Computed values

At the r2SCAN level, a monoclinic FeSc₄Te(001) slab in C2/c (10.1 Å thick) shows a mean distance to the nearest neighbour of 2.559 Å, a distance between the film's outermost nuclei of 8.972 Å and a shortest distance between two atoms of 2.310 Å.
At the PBEsol level, a tetragonal SnMgNa₂Se₄(100) slab in I4̄ (6.9 Å thick) shows a mean distance to the nearest neighbour of 2.629 Å, a distance between the film's outermost nuclei of 6.324 Å and a shortest distance between two atoms of 2.465 Å.
At the PBEsol level, the point defect N_{P} (site 3 of 3) in monoclinic AlGa₇P₃As₅ in Cm (substitution level 1/6) shows a calculated widest gap near the Fermi level of 0.242 eV and a calculated gap between filled and empty levels of 0.242 eV.
At the HSE06 level, the point defect Hf_{Sc} (6-fold site) in rhombohedral Sc₈C₃NS₃ in R3̄m (substitution level 1/16) shows a substitution energy of 0.1 eV.
At the r2SCAN level, NaHSe in Ama2 shows a lattice constant a of 7.549 Å, a lattice constant b of 6.464 Å and a lattice constant c of 6.181 Å.
At the rev-vdW-DF2 level, monoclinic SnIn₂CaTe₄ in P2/m shows a density of states within about 0.4 eV of the Fermi level of 0.445 states/eV per atom.
According to PBEsol, an orthorhombic PdNaKS₂(010) slab in Cmc2₁ (16.5 Å thick) has an ionization potential of 3.6 eV.
At the DD-r2SCANH level, the point defect Be_{B} in monoclinic LiK₂BO₃ in C2 (substitution level 1/4) (remark: doubtful) shows a calculated widest gap near the Fermi level of 4.928 eV.
According to r2SCAN, a tetragonal Ga₂In₃As₂Sb₃(100) slab in I4̄m2 (8.7 Å thick) has a mean distance to the nearest neighbour of 2.634 Å, a distance between the film's outermost nuclei of 7.604 Å and a shortest distance between two atoms of 2.433 Å.
At the MACE-MPA-0 (machine-learned potential) level, the neutral point defect Bi_{La} in monoclinic BiLaRb₂S₄ in P2/m (32-atom supercell, elemental reference states) shows a formation energy of 4.5 eV.
According to HSE06, the (100) surface of Cs2CaI4 in I4/mmm (12.1 Å film) has a surface energy of 0.1 J/m².
At the HSE06 level, monoclinic Ni₂Ir₄W₅Mo in Cm (remark: doubtful: it includes the strain energy of another functional's geometry) shows a formation energy of 0.0 eV per atom.
At the r2SCAN+rVV10 level, the neutral point defect V_{Ta} in rhombohedral WTaS₄ in R3m (24-atom supercell, elemental reference states) (remark: doubtful: it includes the strain energy of another functional's geometry) shows a formation energy of 5.7 eV.
According to PBEsol, an orthorhombic ZnCu₆Pt₅(001) slab in Immm (17.1 Å thick) has a surface energy of 2.0 J/m².
According to optPBE-vdW, a hexagonal GaNb₂N(101̄0) slab in P6₃/mmc (10.8 Å thick) has a work function of 4.2 eV.
According to PBEsol, a neutral Rh vacancy in BaRhPt2Ga4 in R-3m (32-atom cell) has a density of states within about 0.4 eV of the Fermi level of 0.416 states/eV per atom.
According to MS-B86bl, tetragonal In₄CoPd in P4/mmm has a density of states within about 0.4 eV of the Fermi level of 0.590 states/eV per atom.
At the PBEsol+D3 level, a tetragonal CsIF(110) slab in I4/mmm (6.2 Å thick) shows a surface energy of 0.2 J/m².
At the r2SCAN+rVV10 level, the point defect Si_{Ga} (4-fold site) in monoclinic Al₄Ga₂N₃P₃ in Cm (substitution level 1/4) shows a substitution energy of 0.7 eV.
According to mTASK, double perovskite TaAlCa₂O₆ has a mean electron effective mass of 1.42 electron masses.
According to PET-MAD-S 1.6 (machine-learned potential), monoclinic In₄Cu₂Sr₃ in C2/m (remark: without LO-TO splitting) has a highest zone-center phonon frequency of 154 cm⁻¹.
According to PBEsol, a trigonal PtMnBaO₆(112̄0) slab in P312 (7.7 Å thick) has a net magnetic moment of 0.1 μB per atom.
According to r2SCAN, a 2D sheet of PtNbSe₂Te₂ (remark: doubtful) has a work function of 4.5 eV.
According to HSE06, a tetragonal RhRu₄Sc₅(110) slab in P4/mmm (9.0 Å thick) has a work function of 3.9 eV.